DFT results

Fe$_{3}$Ni$_{13}$ (P-6m2) | r²SCAN+DMFT at 600 K with a fixed double counting, paramagnetic, with an assumed rate for phonons (remark: sensitive to the assumed scattering) | S (DMFT, 600 K) 31.4 μV K⁻¹